Calculated properties

With r2SCAN, we obtain for neutral silver on the copper site in AgCu<sub>2</sub> (I4/mmm, #139) (27-atom simulation cell, Cu-rich chemical potentials) a formation energy E<sub>f</sub> of -0.13 eV. With MACE-MPA-0 (machine-learned potential), we obtain for neutral antimony on the nickel site (site 1 of 2) in InNi<sub>6</sub>Sb (P-6m2, #187) (24-atom supercell, referenced to the pure elements) a formation energy E<sub>f</sub> of 1.27 eV. With BEEF-vdW, we obtain for neutral interstitial zirconium in HfSe<sub>8</sub>TaZr<sub>2</sub> (C2/m, #12) (24-atom supercell, referenced to the pure elements) (remark: doubtful: it includes the strain energy of another functional's geometry) a formation energy E<sub>f</sub> of -1.29 eV. With HSE06, we obtain for a neutral lithium interstitial in GaN<sub>8</sub>ScY<sub>6</sub> (R-3m, #166) (48-atom supercell, referenced to the pure elements) (remark: doubtful: it includes the strain energy of another functional's geometry) a formation energy E<sub>f</sub> of 1.66 eV.